First-principles data

Q: What does DFT (PBEsol) give for the (11-20) surface of 2H-SiC (space group P63mc) (6.2 Å film, hydrogen-capped)?
A: The ionization energy is 5.28 eV.